freestanding HfO<sub>2</sub> membrane with (100) faces and 6 cation layers, derived from the polar oIII polymorph (Pca2_1), polar axis c, 1×2 cell, bare, doped with 2 Al for Hf and 1 O vacancy per 51 Å² cell, dopants in the outermost cation layer by r²SCAN on r²SCAN+rVV10 geometries (remark: the same calculation in r2SCAN+rVV10 missed its lab check; the doped film is only metastable; the doped film is only metastable with the dopants in the middle) => E<sub>seg</sub> (referenced to the film center, negative if favorable) -1.165 eV per Al
freestanding ZrO<sub>2</sub> membrane with (001) faces and 6 cation layers, derived from the polar oIII polymorph (Pca2_1), polar axis c, 1×2 cell, with 2 × (OH⁻ added on the positive face and H⁺ added on the negative face), doped with 2 Al for Zr and 1 O vacancy per 53 Å² cell, dopants in the outermost cation layer at the polarization's positive face by r²SCAN+rVV10 (remark: this method missed its lab check; includes a lasting rearrangement of the host; the doped film is only metastable with the dopants in the middle) => E<sub>seg</sub> (referenced to the film center, negative if favorable) -0.758 eV per Al